## m-HfO<sub>2</sub>, aluminum–scandium defect pair (Al<sub>Hf</sub>–Sc<sub>Hf</sub>), charge -1, spin 1/2, about C1 symmetry, nucleus: Hf with 7 O at 2.04 to 2.25 Å, 6.7 Å from the atom with the most spin
DD-PBE0 on HSE06 geometries results
remark: this charge is never the stable one
integrated spin magnetization in the atom's Voronoi volume: 0.000 electrons

## gas-phase conversion of Pt(CH<sub>3</sub>)<sub>2</sub>(CO)<sub>2</sub> to Pt(CH<sub>3</sub>O)(CH<sub>3</sub>)(CO)<sub>2</sub> via protonolysis by CH<sub>3</sub>OH with release of CH<sub>4</sub>
ωB97X-D3(BJ) results
distance between the Pt and C atoms of the reacting bond in the first reactant: 2.09 angstrom
Mayer bond order of the reacting Pt-C bond in the first reactant: 0.88
q<sub>Hirshfeld</sub>(Pt) in the first reactant: 0.27 e
d(H–O) of the reacting bond in the second reactant: 0.96 angstrom
H–O Mayer bond order in the second reactant (reacting bond): 0.98

## Mo<sub>3</sub>Si (Pm-3n, cubic), freestanding nanowire (growth direction [100], diameter 0.96 nm), wire stoichiometry Mo<sub>18</sub>Si<sub>6</sub>, 24 atoms in the 1D unit cell
r2SCAN meta-GGA results
remark: magnetic here, unlike the bulk, perhaps spuriously
average bond length change upon relaxation from the ideal cut: -2.4 %
greatest width of the nanowire between atomic centres: 8.4 angstrom

## exchange reaction ZnCl<sub>2</sub>(g) + SiH<sub>2</sub>I<sub>2</sub>(g) → ZnClI(g) + SiH<sub>2</sub>ClI(g)
ωB97X-D3(BJ) results
Δ<sub>r</sub>S(298 K, 1 bar): 11.0 J/(mol K)
ZPE contribution to the enthalpy of reaction: 0.9 kJ mol⁻¹

## CH2OH adsorbed on Ru(10-15) precovered with 2.4 Me-amd per nm², 1.69 nm² cell, Me-amd: N,N'-dimethylacetamidinate
rev-vdW-DF2 results
remark: this method missed its lab check on clean surfaces; the clean surface's cell may differ in width
change in E<sub>ads</sub> with respect to the pristine surface (positive = less strongly bound): 0.50 eV

## amorphous Si2N2O with 1.7 NH2, 3.4 OH and 3.4 NH per nm², etch step (*N)(*O)2Si(NH2) + HF(g) + H2O(g) → (*N)(*O)SiF(NH2) + *OH + H2O(g) (HF breaking the Si-O back bond, with H2O as the proton's relay), at the Si that starts bonded to O at 1.63, O at 1.64, N at 1.71 and N at 1.72 Å, whose 1.63 Å bond breaks, 1.18 nm² cell
r²SCAN+rVV10 results
remark: its edge-sharing tetrahedra may be unusually reactive; one patch of a glass that a learned potential made; one site of one small amorphous model; the surface is metastable, as it has a lower form
E<sub>HOMO</sub> of the reacted slab (E<sub>vac</sub> = 0, any gas product removed): -5.57 eV
vacuum-aligned lowest unoccupied level of the product slab, free of gaseous products: -1.18 eV
dipole moment change Δμ<sub>z</sub> per cell (z pointing out of the surface, after minus before the step, any volatile product removed): 0.01 e Å

## missing Si atom near the SiO<sub>2</sub>/4H-SiC(1-100) interface, depth 1.1 Å on the 4H-SiC side of interface 2, 3C+1O coordination
r2SCAN meta-GGA results
remark: one site in one model; the defect moves or rebonds away from this site; includes a wider rearrangement of the stack; its rebonding leaves an atom further out short of a bond; a broken-symmetry spin state; the same calculation in HSE06 missed its lab check
effective correlation energy U_eff at charge state 0: 0.09 eV
effective correlation energy U_eff at charge state -1: 0.40 eV

## β-Ga2O3 (C2/m), Ca on Ga's site next to N on O's site, charge +3, spin 1/2, on the O site with 3 Ga at a mean 1.91 Å and the Ga site with 6 O at a mean 2.00 Å, about C1 symmetry, nucleus: N with 2 O at 1.33 to 1.36 Å and 1 Ga at 2.24 Å, part of the defect and with the most spin
DD-PBE0 on HSE06 geometries results
isotropic hyperfine parameter A<sub>iso</sub> of ¹⁴N: 43.7 MHz
nitrogen-14 anisotropic hyperfine parameter (A∥ − a)/2: 38.9 MHz
e²Qq/h (¹⁴N): 4.50 MHz
integrated spin magnetization in the atom's Voronoi volume: 0.645 electrons

## substitutional Ni at a top-layer Sc site of the Sc-terminated ScSi(010) surface, axes c < a < b
rev-vdW-DF2 results
remark: this method missed its lab check on pure metals
E<sub>sub</sub> (Ni replacing Sc, vs. solid Sc and FM solid Ni): 1.43 eV
impurity segregation energy, E(this site) − E(same site type 4.8 Å deep): -0.88 eV

## isolated Fe adatom on the bare ZrN(100) surface
r²SCAN+rVV10 results
remark: the program warned about an electronic state
adatom–Zr bond length (shortest) at the lowest-barrier diffusion transition state: 2.81 angstrom
elevation above the unadsorbed surface's outermost atom at the activated state of the easiest hop: 2.24 angstrom
Bader charge at the transition state of the lowest-barrier hop: -0.36 e
magnitude of the adatom's Hirshfeld spin moment at the transition state of the lowest-barrier hop: 3.40 μ_B

## CCHCHCO* → CHCHC* + CO* on Pt(111)
harmonic transition-state theory on RPBE//rev-vdW-DF2 results
log10 of the forward rate constant in s⁻¹ at 200 °C: 2.6
log10 of the forward rate constant in s⁻¹ at 300 °C: 4.4
log10 of the forward rate constant in s⁻¹ at 400 °C: 5.7
common logarithm of the rate constant of the back reaction in s⁻¹ per site, at 300 °C and unit coverages: 2.4

## CO adsorbed on β-Si<sub>3</sub>N<sub>4</sub>(0001) bearing 6.0 Si–H bonds and 6.0 NH groups per nm², coverage 0.67 × 10¹⁴ cm⁻², molecular state
rev-vdW-DF2//r²SCAN+rVV10 results
remark: not checked against measurements
electronic adsorption energy ΔE<sub>ads</sub>, exothermic negative: -0.13 eV

## a-Hf<sub>2</sub>Si<sub>2</sub>O<sub>5</sub>N<sub>2</sub>, reaction Si-O + H2 → Si-H + H-O of one molecule with one Si-O bond, at one representative 1.66 Å bond, attacked Si coordinated to 2 O and 2 N, leaving O coordinated to 1 Si and 2 Hf at 92° and 97° to that bond
rev-vdW-DF2 on r²SCAN+rVV10 geometries results
remark: barely checked against measurements; a learned potential made the glass; other bonds change too; probably about 0.2 eV too low, to judge by coupled cluster on molecules; the search is unsure in glasses with a metal; the highest of 2 saddles
ΔE‡ (relative to the separated gas molecule and glass): 3.05 eV
E<sub>TS</sub> − E(lowest state of the molecule beside the bond): 2.14 eV

## CoH(PF<sub>3</sub>)<sub>4</sub>(ad) → Co(PF<sub>3</sub>)<sub>4</sub>(ad) + H(ad) on Co/Si-terminated CoSi(100) precovered with PF<sub>3</sub> at 2.6 × 10¹⁴ cm⁻², slab area 1.56 × 10⁻¹⁴ cm² per cell
harmonic transition-state theory on optB88-vdW//rev-vdW-DF2 results
remark: the same calculation in rev-vdW-DF2 missed its lab check on clean surfaces' barriers; may be too fast, as any rise to the separated fragments isn't counted
log10 of the forward rate constant in s⁻¹ at 200 °C: 7.0
log10 of the forward rate constant in s⁻¹ at 300 °C: 8.1
log10 of the forward rate constant in s⁻¹ at 400 °C: 8.8
base-10 logarithm of the reaction probability per incident gas molecule at 300 °C, if not blocked by the layer: -0.5

## Cu (Fm-3m, cubic), Ge randomly substituted for Cu, mean over directions with stationary atoms, 2.9 defects for every 100 sites of the host lattice
r²SCAN + Kubo-Greenwood on PBEsol geometries results
residual resistivity ρ<sub>0</sub>: 7.6 micro-ohm cm
specific residual resistivity of the defects ρ<sub>0</sub>/c: 2.6 μΩ cm per % of sites

## MgO (Fm-3m), Nb on Mg's site, net spin 2 μB at charge +1 and 3 μB at charge 0
r2SCAN meta-GGA results
remark: the carrier changes its orbital on the way; from an extrapolated curve; such barriers missed their lab check, and real ones can be far lower
classical hole capture barrier at charge 0 from the configuration coordinate diagram: 1.46 eV